[r²SCAN+rVV10] single phosphorus adatom supported on monolayer PtSe₂ in the 1T phase (remark: the adatom is metastable, as it's lower once it enters or rearranges the surface): distance to the nearest Se atom (at its lowest site) = 2.21 Å, height above the clean surface's outermost atom (at its lowest site) = 0.99 Å, Bader charge (at its lowest site) = 0.26 e, magnitude of its Hirshfeld spin moment (at its lowest site) = 0.56 μB
[r²SCAN+rVV10] lone Ti adatom on biaxially stretched single-layer WSe₂ (3% tensile strain): distance to the nearest Se atom (at the easiest hop's saddle) = 2.57 Å, height above the clean surface's outermost atom (at the easiest hop's saddle) = 1.92 Å, Bader charge (at the easiest hop's saddle) = 0.69 e, magnitude of its Hirshfeld spin moment (at the easiest hop's saddle) = 2.88 μB